DFT-r2SCAN gives 2H-SiC (space group P63mc) (temperature: 300) a lattice thermal conductivity along c at 300 K by the Boltzmann equation in r2SCAN of 428.77 W/(m K). As measured, SiC (4H, P63mc) has a thermal conductivity of 345 W/(m K) (single crystal, along c, 300 K, semi-insulating).
DFT-r2SCAN predicts that Sr2BiScO6 (space group P21/c) has a change of the gap with temperature near 300 K at a fixed lattice, with r2SCAN's phonons of -0.760 meV/K.
DFT-r2SCAN gives Ga2Ge2Se (space group I4_1/amd) a bulk modulus of 61 GPa.
DFT-r2SCAN predicts that ScBO3 (space group C2/c) has a calculated band gap of 4.8 eV.
Boltzmann transport at a constant relaxation time (r²SCAN's bands fitted to HSE06's, with spin-orbit coupling) predicts that Zn2TiGeN4 (space group I-4) (temperature: 600, bands: hse06, doping: 21) has a Seebeck coefficient with 10²¹ holes per cm³ at 600 K from the bands alone of 222 μV/K, a conductivity mass with 10²¹ holes per cm³ at 600 K of 3.17 mₑ, a complexity factor with 10²¹ holes per cm³ at 600 K of 2.5, a peak power factor with holes at 600 K for 10 fs of 43.8 μW/(cm K²), a peak power factor with holes at 600 K for 10 fs along the best axis of 45.9 μW/(cm K²) and a ratio of the best axis's peak power factor with holes at 600 K to the worst axis's at that doping of 1.1.
DFT-r2SCAN gives WIrB4 (space group P-6m2) a calculated band gap of 0.0 eV.
Boltzmann equation in PBEsol predicts that wurtzite Ge0.5Si0.5 (temperature: 300) has a mean lattice thermal conductivity at 300 K by the Boltzmann equation in PBEsol of 90.79 W/(m K), a lattice thermal conductivity in its worst direction at 300 K by the Boltzmann equation in PBEsol of 81.95 W/(m K), a ratio of the best direction's lattice thermal conductivity to the worst's at 300 K by the Boltzmann equation in PBEsol of 1.16, a mean width of the phonons, as a share of their frequency, at 300 K by the Boltzmann equation in PBEsol of 0.19 % and a share of the lattice thermal conductivity that is tunnelling between modes at 300 K by the Boltzmann equation in PBEsol of 0.04 %.
DFT-r2SCAN gives Hf2Zr3N4 (space group P-3m1) a density of 9.57 g/cm³, an energy above competing phases of 39 meV/atom, a cohesive energy of 7.17 eV/atom and a states at Fermi level of 0.45 per eV per atom.